Q: What does LDA give for In2GaN3 (P3m1, no. 156)?
A: The mean atomic volume is 14 Å³/atom.

Q: What does GGA-PBEsol give for CuAl3P2Se2 (P-4m2, no. 115)?
A: The lowest zone-centre optic mode frequency (negative when imaginary) is 59.70 1/cm.

Q: What does GGA-PBEsol give for Y2Pt2Te (P-6m2) (on the lattice of Y2Ni2Te)?
A: The density of electronic states g(E) within roughly 0.2 eV on either side of the Fermi level is 0.367 states/eV per atom, the ab-plane unscreened plasma frequency is 1.754 eV, the c-axis Drude plasma frequency is 1.349 eV, the direction-averaged ρλ is 79.36 10⁻¹⁶ Ω m², the basal-plane ρλ is 71.89 10⁻¹⁶ Ω m² and the ρλ along the c-axis is 100.2 10⁻¹⁶ Ω m².

Task: estimate the HSE result for BaEu3Zn2 (P4mm).
Answer: lowest zone-centre optic mode frequency (negative when imaginary) 28.00 1/cm

Q: What does GGA-PBEsol give for LiPd2In (Fm-3m, no. 225) (remark: without LO-TO splitting)?
A: The top zone-centre optical mode is 359 1/cm.

Task: estimate the PET-MAD-S 1.6 (machine-learned potential) result for ScAgS2 (P-421m, no. 113).
Answer: polycrystalline shear modulus in the Voigt-Reuss-Hill approximation 36.21 GPa, modulus of elasticity (Hill average) 92.81 GPa, second-order elastic constant C11 113.9 GPa, second-order elastic constant C12 47.39 GPa, second-order elastic constant C13 50.01 GPa and second-order elastic constant C33 114.2 GPa

Q: What does MS2 give for MgAl2S4 (P-42m)?
A: The formation energy is -1.3 eV atom⁻¹.

Task: estimate the Stillinger-Weber (force field) result for ZnHg2Te3 (I-4m2, no. 119).
Answer: lowest zone-centre optic mode frequency (negative when imaginary) 44.27 1/cm

Q: What does HSE06+BSE give for NaInO2 (R3m, no. 160)?
A: The real part of the complex refractive index at 589 nm with excitonic effects is 2.055.

Task: estimate the GGA-PBEsol result for Cd3ZnSeTe3 (R3m, no. 160) (ε_biax = -0.75% in the (10-10) plane) (remark: without LO-TO splitting).
Answer: top zone-centre optical mode 215 1/cm

Q: What does GGA-PBEsol give for Cd5MgS4Te2 (P3m1, no. 156)?
A: The incompressibility is 51 GPa.

Task: estimate the vdW-DF result for NbNi2Al3 (P4/mmm, no. 123).
Answer: density of electronic states g(E) within roughly 0.2 eV on either side of the Fermi level 0.433 states/eV per atom

Q: What does MS0 give for Sr2ScAgF8 (I4/mmm)?
A: The mean atomic volume is 15 Å³/atom.

Q: What does DSH give for Ca2Ti2SnSiO10 (C2, no. 5) (ε_biax = +0.75% in the (010) plane)?
A: The theoretical minimum direct energy gap is 5.856 eV.

Q: What does r²SCAN give for Y2MoO2 (I4/mmm) (remark: not the ground state)?
A: The formation energy is -2.0 eV atom⁻¹.

Task: estimate the GGA-PBEsol result for PtCu3 (Cmmm, no. 65) (same cell size and shape as PtPd3).
Answer: ρ(300 K) 8 μΩ cm
When unstrained PtCu3 (Fm-3m) is measured, the resistivity is 1.8 μΩ cm (298 K, disordered, phonon part only).

Task: estimate the PET-OMAD-S (machine-learned potential) result for GaAlPSb (Pmc21, no. 26) (same cell size and shape as GaAlAsSb) (remark: without LO-TO splitting).
Answer: top zone-centre optical mode 384 1/cm

Task: estimate the TASK result for Ca2Sn3O8 (C2/m, no. 12).
Answer: theoretical minimum direct energy gap 4.727 eV

Task: estimate the GGA-PBEsol result for CaNi2PdZn2 (P-3m1).
Answer: formation energy -0.3 eV atom⁻¹

Task: estimate the PBEsol+D3(BJ) result for Sr2ZnCuO4 (Amm2, no. 38).
Answer: theoretical energy gap 0.0 eV

Q: What does r²SCAN give for Mg2GaBiO6 (R3, no. 146)?
A: The lowest zone-centre optic mode frequency (negative when imaginary) is 180.1 1/cm, the mean high-frequency relative permittivity is 4.597 and the direction-averaged n(0) is 2.144.

Q: What does PET-OMAD-S (machine-learned potential) give for AuAg2Zn (I4/mmm, no. 139)?
A: The mean atomic volume is 16 Å³/atom.

Task: estimate the PET-OMat-S (machine-learned potential) result for RbBeCl3 (Cmc21, no. 36) (+0.8% uniaxial deformation along [001]).
Answer: E(ε) − E(0) 0.146 meV atom⁻¹ and applied uniaxial stress (σ > 0 for tension) 0.199 GPa

Q: What does r²SCAN give for YZrIr2Al (I-4m2) (+1.2% uniaxial strain along [001])?
A: The lowest zone-centre optic mode frequency (negative when imaginary) is 85.81 1/cm.